{"formula": "non-crystalline HfO2 with an areal fluorine density of 6.7 atoms nm⁻²", "case": "reaction [C4H9S]* + MoO2Cl2 → Cl* + [C4H9S]MoO2Cl at a full inhibitor layer of butanethiol (bound by BuSH + F* → C4H9S* + HF; 4.2 per nm²), less one molecule per cell,, A = 1.19 nm², P = 10 Pa", "xc": "transition-state theory on optB88-vdW//r2SCAN+rVV10", "remark": "not checked against measurements; from a constrained structure, not a true saddle; one patch of a glass that a learned potential made; other bonds change too; the slab has a lower form; the true top may be higher; with estimated vibrations", "common logarithm of the net per-site reaction rate in s⁻¹ at 250 °C, competition from other reactions ignored": 1.4, "common logarithm of the net per-site reaction rate in s⁻¹ at 400 °C, competition from other reactions ignored": 1.4, "common logarithm of the net per-site reaction rate in s⁻¹ at 550 °C, competition from other reactions ignored": 1.0}